Calculated properties

gaseous CH2=CHCN, name: acrylonitrile
functional: binary-encounter-Bethe (BEB) theory on Hartree-Fock orbitals with an ωB97M-V threshold
remark: not checked against measurements
electron energy at the ionization cross section maximum: 81 eV

gaseous hfac, name: the neutral radical of the hexafluoroacetylacetonato ligand
functional: binary-encounter-Bethe (BEB) theory on Hartree-Fock orbitals with an ωB97M-V threshold
remark: not checked against measurements
electron energy at the ionization cross section maximum: 116 eV